Calculated properties

Calculations on the (111) surface of NaBa2ReO6 in Fm-3m with band alignment in G0W0 (on r²SCAN's bands) (remark: about 1.9 eV more on a face of like energy) yield an ionisation potential of the most stable crystal face from one-shot GW of 4.94 eV and a G0W0 electron affinity of the most stable surface of 1.10 eV.
With r²SCAN, we obtain for Ta2Mn3Ir in R-3m a stabilisation energy of non-collinear magnetic order with respect to the lowest-energy collinear order of 12.3 meV per magnetic atom, a non-collinear energy gain ΔE at fixed cell and atomic positions of 24.8 meV per magnetic atom, an energy lowering from the most stable planar or collinear to a non-coplanar spin structure of 0.0 meV per magnetic atom, a stabilization energy of the most stable spin configuration found, collinear or not, relative to the trial's own configuration of 12.3 meV per magnetic atom, an angle between the nearest non-collinear spins of 120 ° and a net magnetic moment per magnetic atom with unconstrained spin directions of 0.00 Bohr magnetons.
With r²SCAN, we obtain for Ca₃Ni₂Sn₃ in No. 63 an E_f of -0.56 eV per atom.
With r²SCAN, we obtain for InPaO₄ in No. 141 a V/N of 12.4 Å³/atom.
Calculations on interstitial Cu in TaON in C2/m with the study of a defect (r²SCAN, against HSE06's band edges) yield a mid-gap defect formation energy in the most favourable chemical-potential limit of 0.53 eV and an interstitial formation energy at mid-gap (elemental reference) of 0.53 eV.
With r²SCAN, we obtain for Ta₂Fe₃Ga in No. 194 a maximum magnetic moment on an individual atom of 2.24 Bohr magnetons, a magnetisation μ_0M of 0.00 T, a Fermi-level spin polarization magnitude of 0.00 % and a min(E_non-FM) − E_FM of -21 meV per magnetic atom.
With r²SCAN+rVV10, we obtain for Lu₆Al₂C in No. 123 a bulk elastic modulus of 75 GPa.
Calculations on SrFe₂AsP in No. 107 with r²SCAN yield a ρ of 5.37 g/cm^3, a decomposition energy ΔE_d (compound minus competing phases) of 5 meV/atom, a cohesive energy of 4.19 eV per atom and a DOS at E_F of 0.10 per eV per atom.
Calculations on the (101̄0) Pd₇B₃ surface in No. 186 with RPBE (remark: on (10−10), next to Pd) yield a RPBE energy barrier for dissociative chemisorption of O₂(g) of 0.04 eV.
Calculations on K2GeAs2 in Ibam with r²SCAN yield a bulk elastic modulus of 22 GPa.
With RPBE, we obtain for the (100) cubic TaC surface a RPBE adsorption energy of N of 0.35 eV.
With HSE06, on the structure from r²SCAN+U, of the electrons alone, at long wavelengths, we obtain for NiZr(BO3)2 in R-3 a birefringence of 0.090 and an index of refraction of 1.903.